First-principles data

1. a-InGaZnO4, O atom (neighbours Ga at 1.85 Å (which has 4 O), Ga at 1.85 Å (3 O), In at 2.14 Å (5 O); 2.66 Å from the defect) at an O vacancy (charge +1; the missing O was bonded to 1 In, 1 Ga and 1 Zn; nearest metals Zn at 1.9 Å, Ga at 2.0 Å, In at 2.6 Å, Ga at 2.6 Å and In at 2.9 Å): HSE06 on r2SCAN geometries (remark: not checked against measurements; a learned potential made the glass; it may ionize in a larger cell; this form is never the stable one in HSE06) isotropic component of the ¹⁷O hyperfine tensor -54.7 MHz, smallest-magnitude ¹⁷O A-tensor principal component -44.3 MHz, ¹⁷O hyperfine coupling Ayy (intermediate-magnitude principal value) -45.0 MHz, largest-magnitude ¹⁷O A-tensor principal component -74.9 MHz
2. amorphous indium gallium zinc oxide with an atomic ratio of In:Ga:Zn = 1:1:2, O atom (neighbours Zn at 1.87 Å (which has 4 O), In at 2.12 Å (5 O), In at 2.15 Å (6 O), Zn at 2.23 Å (5 O); 2.39 Å from the defect) at interstitial H (charge 0; as H on metal; nearest metals Zn at 1.8 Å, Ga at 2.7 Å, Zn at 2.9 Å, In at 2.9 Å and In at 3.2 Å): HSE06 on r2SCAN geometries (remark: a learned potential made the glass; the structure isn't a minimum in HSE06; this form is never the stable one in HSE06) isotropic component of the ¹⁷O hyperfine tensor -47.0 MHz, smallest-magnitude ¹⁷O A-tensor principal component -34.0 MHz, ¹⁷O hyperfine coupling Ayy (intermediate-magnitude principal value) -34.2 MHz, largest-magnitude ¹⁷O A-tensor principal component -72.9 MHz
3. amorphous Ga-Zn oxide (Ga:Zn = 1:5), O atom (neighbours Ga at 1.85 Å (which has 3 O), Zn at 1.95 Å (4 O), Zn at 1.95 Å (3 O); 2.36 Å from the defect) at an O vacancy holding one H (charge 0; as H on metal; the missing O was bonded to 1 Ga and 3 Zn; nearest metals Ga at 1.7 Å, Zn at 2.0 Å, Zn at 2.0 Å, Zn at 2.2 Å and Zn at 3.1 Å): LAK on r2SCAN geometries (remark: not checked against measurements; a learned potential made the glass; this form is never the stable one in HSE06) isotropic component of the ¹⁷O hyperfine tensor -35.9 MHz, smallest-magnitude ¹⁷O A-tensor principal component -27.1 MHz, ¹⁷O hyperfine coupling Ayy (intermediate-magnitude principal value) -27.2 MHz, largest-magnitude ¹⁷O A-tensor principal component -53.5 MHz
4. a-Ga2O3, O atom (neighbours Ga at 1.80 Å (which has 4 O), Ga at 1.87 Å (3 O), Ga at 2.23 Å (5 O); 2.91 Å from the defect) at an O vacancy (charge +1; the missing O was bonded to 3 Ga; nearest metals Ga at 1.9 Å, Ga at 2.2 Å, Ga at 2.3 Å, Ga at 3.3 Å and Ga at 3.4 Å): r2SCAN meta-GGA (remark: not checked against measurements; a learned potential made the glass; this form is never the stable one in HSE06) isotropic component of the ¹⁷O hyperfine tensor -52.1 MHz, smallest-magnitude ¹⁷O A-tensor principal component -34.2 MHz, ¹⁷O hyperfine coupling Ayy (intermediate-magnitude principal value) -34.9 MHz, largest-magnitude ¹⁷O A-tensor principal component -87.3 MHz
5. amorphous indium gallium oxide with an atomic In:Ga ratio of 1:5, O atom (neighbours Ga at 1.84 Å (which has 4 O), Ga at 1.86 Å (4 O), In at 2.39 Å (4 O); 4.26 Å from the defect) at an O vacancy holding one H (charge 0; as H on metal; the missing O was bonded to 3 Ga; nearest metals Ga at 1.8 Å, Ga at 1.8 Å, Ga at 2.4 Å, Ga at 3.4 Å and Ga at 3.5 Å): r2SCAN meta-GGA (remark: not checked against measurements; a learned potential made the glass; this form is never the stable one in HSE06) isotropic component of the ¹⁷O hyperfine tensor -94.0 MHz, smallest-magnitude ¹⁷O A-tensor principal component -84.0 MHz, ¹⁷O hyperfine coupling Ayy (intermediate-magnitude principal value) -84.0 MHz, largest-magnitude ¹⁷O A-tensor principal component -114 MHz
6. amorphous gallium zinc oxide with an atomic Ga:Zn ratio of 1:1, O atom (neighbours Ga at 1.89 Å (which has 4 O), Ga at 1.91 Å (4 O), Zn at 1.99 Å (3 O), Zn at 2.18 Å (4 O); 3.34 Å from the defect) at an O vacancy (charge +1; the missing O was bonded to 2 Ga and 1 Zn; nearest metals Zn at 1.9 Å, Ga at 2.1 Å, Ga at 2.3 Å, Ga at 3.2 Å and Zn at 3.2 Å): LAK on r2SCAN geometries (remark: not checked against measurements; a learned potential made the glass; it may ionize in a larger cell; this form is never the stable one in HSE06) isotropic component of the ¹⁷O hyperfine tensor -90.0 MHz, smallest-magnitude ¹⁷O A-tensor principal component -84.0 MHz, ¹⁷O hyperfine coupling Ayy (intermediate-magnitude principal value) -84.0 MHz, largest-magnitude ¹⁷O A-tensor principal component -103 MHz
7. amorphous In-Ga-Zn oxide (In:Ga:Zn = 1:2:1), O atom (neighbours Ga at 1.91 Å (which has 3 O), Zn at 1.94 Å (4 O), Zn at 1.99 Å (4 O), In at 2.31 Å (6 O); 2.91 Å from the defect) at an O vacancy (charge +1; the missing O was bonded to 2 In and 1 Ga; nearest metals Ga at 1.9 Å, In at 2.2 Å, In at 2.3 Å, Zn at 2.9 Å and In at 3.7 Å): HSE06 on r2SCAN geometries (remark: not checked against measurements; a learned potential made the glass; this form is never the stable one in HSE06) isotropic component of the ¹⁷O hyperfine tensor -51.1 MHz, smallest-magnitude ¹⁷O A-tensor principal component -40.7 MHz, ¹⁷O hyperfine coupling Ayy (intermediate-magnitude principal value) -41.0 MHz, largest-magnitude ¹⁷O A-tensor principal component -71.5 MHz
8. amorphous gallium zinc oxide with an atomic Ga:Zn ratio of 5:1, O atom (neighbours Ga at 1.86 Å (which has 4 O), Ga at 1.90 Å (4 O), Ga at 1.97 Å (3 O); 2.76 Å from the defect) at an O vacancy (charge +1; the missing O was bonded to 2 Ga and 1 Zn; nearest metals Ga at 1.8 Å, Zn at 2.0 Å, Ga at 2.7 Å, Ga at 3.2 Å and Ga at 3.7 Å): r2SCAN meta-GGA (remark: not checked against measurements; a learned potential made the glass; this form is never the stable one in HSE06) isotropic component of the ¹⁷O hyperfine tensor -81.0 MHz, smallest-magnitude ¹⁷O A-tensor principal component -67.0 MHz, ¹⁷O hyperfine coupling Ayy (intermediate-magnitude principal value) -67.0 MHz, largest-magnitude ¹⁷O A-tensor principal component -109 MHz
9. amorphous indium gallium zinc oxide with an atomic ratio of In:Ga:Zn = 1:3:6, O atom (neighbours Ga at 1.90 Å (which has 3 O), Ga at 1.91 Å (4 O), Zn at 2.03 Å (4 O), Zn at 2.36 Å (4 O); 2.59 Å from the defect) at an O vacancy (charge +1; the missing O was bonded to 2 Ga and 1 Zn; nearest metals Ga at 1.7 Å, Ga at 1.7 Å, Zn at 2.0 Å, Zn at 3.1 Å and Zn at 3.5 Å): r2SCAN meta-GGA (remark: not checked against measurements; a learned potential made the glass; this form is never the stable one in HSE06) isotropic component of the ¹⁷O hyperfine tensor -82.0 MHz, smallest-magnitude ¹⁷O A-tensor principal component -74.0 MHz, ¹⁷O hyperfine coupling Ayy (intermediate-magnitude principal value) -74.0 MHz, largest-magnitude ¹⁷O A-tensor principal component -98.0 MHz
10. amorphous indium gallium zinc oxide with an atomic ratio of In:Ga:Zn = 1:1:4, O atom (neighbours Ga at 1.87 Å (which has 4 O), Zn at 1.89 Å (4 O), Zn at 1.96 Å (3 O); 2.84 Å from the defect) at an O vacancy (charge +1; the missing O was bonded to 1 In and 2 Zn; nearest metals Zn at 1.8 Å, In at 1.9 Å, Zn at 1.9 Å, Zn at 2.9 Å and In at 3.0 Å): HSE06 on r2SCAN geometries (remark: not checked against measurements; a learned potential made the glass; this form is never the stable one in HSE06) isotropic component of the ¹⁷O hyperfine tensor -26.3 MHz, smallest-magnitude ¹⁷O A-tensor principal component -14.3 MHz, ¹⁷O hyperfine coupling Ayy (intermediate-magnitude principal value) -14.5 MHz, largest-magnitude ¹⁷O A-tensor principal component -50.0 MHz
11. amorphous gallium zinc oxide with an atomic Ga:Zn ratio of 1:2, O atom (neighbours Zn at 1.89 Å (which has 4 O), Zn at 1.92 Å (4 O), Zn at 1.95 Å (4 O); 2.45 Å from the defect) at an O vacancy (charge +1; the missing O was bonded to 2 Ga and 2 Zn; nearest metals Ga at 1.7 Å, Zn at 2.4 Å, Zn at 2.7 Å, Ga at 2.9 Å and Zn at 3.3 Å): LAK on r2SCAN geometries (remark: not checked against measurements; a learned potential made the glass; it may ionize in a larger cell; this form is never the stable one in HSE06) isotropic component of the ¹⁷O hyperfine tensor -48.8 MHz, smallest-magnitude ¹⁷O A-tensor principal component -38.7 MHz, ¹⁷O hyperfine coupling Ayy (intermediate-magnitude principal value) -39.0 MHz, largest-magnitude ¹⁷O A-tensor principal component -68.8 MHz
12. amorphous indium gallium zinc oxide with an atomic ratio of In:Ga:Zn = 1:3:2, O atom (neighbours Ga at 1.83 Å (which has 3 O), Zn at 1.95 Å (4 O), In at 2.16 Å (5 O); 3.12 Å from the defect) at an O vacancy (charge +1; the missing O was bonded to 2 Ga and 1 Zn; nearest metals Ga at 1.9 Å, Zn at 2.0 Å, Ga at 2.2 Å, Ga at 3.7 Å and Zn at 3.9 Å): LAK on r2SCAN geometries (remark: not checked against measurements; a learned potential made the glass; this form is never the stable one in HSE06) isotropic component of the ¹⁷O hyperfine tensor -33.9 MHz, smallest-magnitude ¹⁷O A-tensor principal component -22.2 MHz, ¹⁷O hyperfine coupling Ayy (intermediate-magnitude principal value) -22.5 MHz, largest-magnitude ¹⁷O A-tensor principal component -57.0 MHz